Simulation summary

hexagonal NiLaSb (P6$_3$/mmc, no. 194) was studied in r2SCAN+rVV10, where its magnetic moment equals 0.00 μ_B/atom. AlB2-type plutonium diboride was studied in PBE, where its magnetic moment equals 0.00 μ_B/atom. orthorhombic ErCoGa2 (Cmcm, no. 63) was studied in r2SCAN (remark: 4f moments left out), where its magnetic moment equals 0.00 μ_B/atom. orthorhombic Al$_4$Th (Imma, no. 74) was studied in r2SCAN, where its magnetic moment equals 0.00 μ_B/atom. tetragonal RuLa$_2$ (I4/mcm, no. 140) was studied in PBE, where its magnetic moment equals 0.00 μ_B/atom. Within r2SCAN, AgMgVO4 (Pnma) is found to have a magnetic moment of 0.00 μ_B/atom. orthorhombic ZrScO$_2$Br$_2$ (Pmm2, no. 25) was studied in HSE06+D3, where its magnetic moment equals 0.00 μ_B/atom. Within r2SCAN, rhombohedral Sn$_3$Tl$_4$Rh$_8$Mg$_3$ (R$\bar{3}$m, no. 166) is found to have a magnetic moment of 0.00 μ_B/atom.